First-principles data

compound, symmetry, theory, remark, conduction-band effective mass [mₑ]
K₂Ag₂TiSe₄, C222, GGA-PBEsol, doubtful, 0.80
K2LaBiS4, P2/m, r²SCAN, -, 0.44
ordered Bi₂Te₂.₂₅S₀.₇₅, Pm, r2SCAN+D3(BJ), -, 0.25
AgCuIn₂SeSTe₂, P1, r²SCAN, -, 0.05